At the GGA-PBEsol level, Cl substituting for Mo at the coincidence interface of tetragonal MoSi2(110) with Si-terminated 3C-SiC(111) (area per solute 0.71 nm², supercell with 4:9 surface cells, rotation angle 0.1°, in-plane strains in SiC of -2% and -2.3%) (remark: the same calculation in r2SCAN missed its lab check; an idealized interface, with no sites tried inside the SiC) shows a free-surface minus interface segregation energy per solute atom (Rice-Wang, negative = embrittling), with the solute on the MoSi2 fracture surface of -2.70 eV.

At the r2SCAN with HSE06 band edges level, Ga on Zr's site in monoclinic ZrO2 (P21/c) (remark: a further charge may be stable; this method missed its lab check) shows a most positive stable charge of 1 e and a q_min (lowest stable charge state) of -1 e.

According to LAK on r2SCAN geometries, an O atom (bonded to 1 In and 2 Ga; 3.41 Å from the defect) at an O vacancy holding one H (charge -1; as H on metal; the missing O was bonded to 1 In, 2 Ga and 1 Zn; nearest metals Zn at 1.8 Å, In at 2.2 Å, Ga at 2.4 Å, Ga at 3.1 Å and Zn at 3.4 Å) in amorphous multicomponent oxide with In, Ga and Zn cations in a mole ratio of 1:2:1 (remark: such values missed their lab check; a learned potential made the glass; it may ionize in a larger cell; metals trap two of the electrons, and in HSE06 such forms are almost never as stable as charge +1) has a nuclear quadrupole coupling constant C_Q of ¹⁷O of 4.81 MHz.

According to r2SCAN + T-matrix and Boltzmann transport, Mn_Ga in GaAs (gallium arsenide) (charge state -1, 5 unpaired electrons, free-carrier scattering neglected, defect concentration 1 × 10²⁰ cm⁻³) (remark: this method missed its lab check on dopants that give free carriers; the defect's scattering is probably a little low; leaves out scattering by the defect's spin or reorientation) has a κ_lat(200 K) of 45.8 W m⁻¹ K⁻¹, a κ_lat(400 K) of 24.1 W m⁻¹ K⁻¹ and a κ_lat(600 K) of 16.1 W m⁻¹ K⁻¹.